Simulation summary

Calculations on monoclinic LiCo<sub>3</sub>O<sub>6</sub> (space group C2/m) (-2% biaxial strain in the (001) plane) with DFT-PBEsol yield a maximum spin magnetic moment on a single atom of 0.539 μ_B, an E<sub>strained</sub> − E<sub>unstrained</sub> of 10.80 meV/atom and an average of the two in-plane principal stresses (tension taken as positive) of -8.695 GPa. With DFT-PBEsol, we obtain for an ultrathin sheet of Sn<sub>2</sub>GeMgO<sub>4</sub> (+0.8% uniaxial strain along a shortest lattice vector) (remark: doubtful) a conduction-band effective mass of 1.84 m₀. With EAM (force field), we obtain for L10 NiFe (at 10 GPa) a lowest Γ-point phonon frequency excluding acoustic modes (imaginary reported as negative) of 409.0 cm⁻¹. Calculations on GaSb (space group R-3m) (at 2 GPa) with DFT-r2SCAN yield a theoretical band gap E<sub>g</sub> of 0.29 eV. When GaSb (cubic, F-43m) at ambient pressure is measured, the band gap is 0.72 eV (300 K). Calculations on monoclinic MnFe<sub>3</sub> (space group C2/m) with DFT-r2SCAN yield a formation energy of 0.69 eV atom⁻¹. Calculations on trigonal HgZnS<sub>2</sub> (space group P3m1) with DFT-PBEsol (remark: without LO-TO splitting) yield a highest phonon wavenumber at q = 0 (without LO–TO splitting) of 325 cm⁻¹. With MACE-MPA-0 (machine-learned potential), we obtain for trigonal Hf<sub>2</sub>TiO<sub>6</sub> (space group P-3m1) a volume of 10.4 Å^3/atom. With DFT-PBEsol, we obtain for MnCoNi6 (space group Pmm2) (+2% uniaxial strain along [010]) a volume of 10.7 Å^3/atom. Calculations on orthorhombic AgAl (space group Pmmn) with DFT-r2SCAN yield a N(E<sub>F</sub>) of 0.216 states/eV per atom. With PET-OMat-S (machine-learned potential), we obtain for La2AlRuO6 (space group P4/mmm) a bulk modulus of 186 GPa. Calculations on CsCl-type SiRu (space group Pm-3m) (+1.6% biaxial strain in the (001) plane) with PET-OMat-S (machine-learned potential) (remark: without LO-TO splitting) yield a highest phonon wavenumber at q = 0 (without LO–TO splitting) of 210 cm⁻¹. With rSCAN, we obtain for an ultrathin sheet of TiSTe (-1.5% uniaxial strain in its plane, at right angles to a shortest lattice vector) a density of states within about 0.2 eV of the Fermi energy of 0.276 states/eV per atom. Calculations on GeTi3O8 (space group R3m) (+2.4% biaxial strain in the (0001) plane) with DFT-PBEsol (remark: doubtful) yield a hole effective mass (harmonic mean over directions) of 1.542 m₀. Calculations on tetragonal Tl<sub>3</sub>GeF<sub>7</sub> (space group P4/mbm) (+1.6% biaxial strain in the (001) plane, other dimensions held) with DFT-PBEsol (remark: doubtful) yield a hole effective mass (harmonic mean over directions) of 1.208 m₀. Calculations on Ba2RuTaO6 (space group Fm-3m) (+1% uniaxial strain along [001]) with DFT-PBEsol yield a volume of 13.1 Å^3/atom. Calculations on orthorhombic BaPbZr<sub>2</sub>O<sub>6</sub> (space group Pmm2) (+3% uniaxial strain along [001]) with DFT (LDA) yield a conduction-band effective mass of 0.66 m₀. With SCAN, we obtain for tetragonal Fe<sub>3</sub>Co<sub>2</sub>Ni (space group P4/mmm) a net magnetization of 2.23 μ_B/atom. Calculations on monoclinic VCuI<sub>2</sub>F (space group C2/m) with DFT-HSE06 yield a maximum spin magnetic moment on a single atom of 2.113 μ_B. With DFT (LDA), we obtain for rhombohedral AsPSeTe<sub>2</sub> (space group R3m) a conduction-band effective mass of 0.08 m₀. Calculations on monoclinic V<sub>2</sub>CrTa<sub>3</sub>C<sub>6</sub> (space group C2/m) (+2.4% biaxial strain in the (100) plane, other dimensions held) with DFT-PBEsol yield a theoretical band gap E<sub>g</sub> of 0.00 eV. Calculations on ScVMo2 (space group P2/m) with DFT-PBEsol yield a transverse elastic wave velocity in the polycrystal of 2.604 km s⁻¹ and a θ<sub>D</sub> from elastic constants of 349.1 K. Calculations on SrHgTe2 (space group R-3m) with DFT-PBEsol yield a volume of 32.0 Å^3/atom. Calculations on rutile VO<sub>2</sub> (+1.6% biaxial strain in the (100) plane, other dimensions held) with DFT-r2SCAN yield a net magnetization of 0.33 μ_B/atom. Calculations on hexagonal HfSiC<sub>2</sub> (space group P6<sub>3</sub>mc) (+1% biaxial strain in the (10-10) plane) with DFT-PBEsol yield a volume of 13.1 Å^3/atom.